Calculated properties

| Crystal | System | Theory | Remark | Core-level Ge 2p binding-energy shift (relative to Ge on Al's site at charge +1) [eV] |
|---|---|---|---|---|
| wurtzite AlN | Hf–Ge defect pair (Hf_Al–Ge_Al), charge 0, atom: Ge with 3 N at 1.97 to 1.98 Å, part of the defect | PBEsol ΔSCF on r²SCAN geometries | such values missed their lab check | -1.71 |